DFT results

(111) face of silicon with one hydrogen atom bonded to each outermost atom, one impact of a neutral 25 eV Ar atom, normal incidence, b(H) = 1.72 Å and b(Si) = 1.72 Å, with H 1.5 Å above the top and Si at it, T$_s$ = 0 K, depth counted from the highest atom of the host, positive below
functional: r2SCAN molecular dynamics
remark: one trajectory, not a mean
kinetic energy of the projectile (at 1.2 fs): 25.01 eV
kinetic energy of the projectile (at 7.1 fs): 24.91 eV
kinetic energy of the projectile (at 13 fs): 24.46 eV
kinetic energy of the projectile (at 19 fs): 23.42 eV
kinetic energy of the projectile (at 25.1 fs): 21.40 eV
kinetic energy of the projectile (at 31.4 fs): 17.40 eV

F- and NH-bearing β-Si$_3$N$_4$(0001) (6.0 and 6.0 per nm² respectively), one impact of a neutral 25 eV Ar atom, at normal incidence onto a 0 K slab, aimed 0.1 Å from the highest Si, flight line 0.93 Å from F (1.1 Å above the top) and 0.10 Å from Si (0.1 Å below the top), depth below the top host atom, heights above it negative
functional: r2SCAN molecular dynamics
remark: one trajectory, not a mean
kinetic energy of the projectile (at 1.2 fs): 25.01 eV
kinetic energy of the projectile (at 7.1 fs): 24.87 eV
kinetic energy of the projectile (at 13.1 fs): 23.32 eV
kinetic energy of the projectile (at 19.5 fs): 16.12 eV
kinetic energy of the projectile (at 21 fs): 14.24 eV
kinetic energy of the projectile (at 28.2 fs): 8.95 eV

α-cristobalite SiO$_2$(101) at 4.9 single silanols nm⁻² after addition of HCl (2.5 nm⁻²), one impact of a neutral 25 eV Ar atom, incident along the normal, aimed at a point 0.1 Å from the highest Si atom, on a line that passes 1.16 Å from H 0.5 Å above the top and 0.81 Å from O 0.1 Å below the top, slab at 0 K, depths below the host's highest atom, negative above it
functional: r2SCAN molecular dynamics
remark: the total energy wasn't well conserved; one trajectory, not a mean
kinetic energy of the projectile (at 1.2 fs): 25.01 eV
kinetic energy of the projectile (at 7.1 fs): 24.97 eV
kinetic energy of the projectile (at 13 fs): 24.73 eV
kinetic energy of the projectile (at 19 fs): 23.25 eV
kinetic energy of the projectile (at 26.3 fs): 15.52 eV
kinetic energy of the projectile (at 27.6 fs): 13.91 eV

uncovered MgO(100) substrate, one impact of a neutral 35 eV Ar atom, incident normally, aim point 0.1 Å from the uppermost atom, O, path passing top-level O at 0.09 Å and Mg 2.1 Å below the top at 0.10 Å, slab at 0 K, depth is distance below the host's highest atom, negative above it
functional: r2SCAN molecular dynamics
remark: the total energy wasn't well conserved; one trajectory, not a mean
kinetic energy of the projectile (at 48.2 fs): 0.54 eV
kinetic energy of the projectile (at 78.8 fs): 1.32 eV
kinetic energy of the projectile (at 99.1 fs): 2.49 eV
kinetic energy of the projectile (at 116.6 fs): 4.32 eV
kinetic energy of the projectile (at 142.9 fs): 5.38 eV
kinetic energy of the projectile (at 155.7 fs): 5.38 eV

clean (100)-oriented tungsten surface, one impact of a neutral 25 eV He atom, 0° off-normal, 0 K slab, initial line of flight 1.86 and 1.99 Å from two W atoms of the top layer, depth z positive into the slab from the outermost host atom
functional: r2SCAN molecular dynamics
remark: one trajectory, not a mean
kinetic energy of the projectile (at 456.3 fs): 0.43 eV

hydroxylated monoclinic HfO2(-111), with 2.3 terminal OH, 2.3 bridging OH and 2.3 H2O per nm², one impact of a neutral 25 eV Ar atom, incident along the normal, on a line that passes 1.16 Å from H 0.2 Å above the top and 1.18 Å from O 0.3 Å below the top, slab at 0 K, depths below the host's highest atom, negative above it
functional: r2SCAN molecular dynamics
remark: the total energy wasn't well conserved; one trajectory, not a mean
kinetic energy of the projectile (at 129.5 fs): 7.21 eV

uncovered TiN(100) substrate, one impact of a neutral 25 eV Kr atom, impinging along the normal, 0.1 Å from the highest Ti atom, its line 0.10 Å from an Ti 0.2 Å down and 0.10 Å from an N 2.2 Å down, 0 K slab, depth counted downward from the host's highest atom, negative above it
functional: r2SCAN molecular dynamics
remark: one trajectory, not a mean
kinetic energy of the projectile (at 1.3 fs): 25.03 eV
kinetic energy of the projectile (at 9.8 fs): 25.03 eV
kinetic energy of the projectile (at 18.4 fs): 25.00 eV
kinetic energy of the projectile (at 27 fs): 24.25 eV
kinetic energy of the projectile (at 36.1 fs): 16.78 eV
kinetic energy of the projectile (at 40.5 fs): 8.74 eV

initially bare Cu(111), after adding 9.1 Cl per nm², one impact of a neutral 25 eV Ar atom, incident along the normal, aimed at a point 0.1 Å from the middle of the widest gap between the top atoms, on a line that passes 0.09 Å from Cu 0.5 Å below the top and 1.39 Å from Cu 2.5 Å below the top, slab at 0 K, at the moment of the greatest force on the projectile
functional: r2SCAN molecular dynamics
remark: the total energy wasn't well conserved; one trajectory, not a mean
kinetic energy of the projectile: 1.88 eV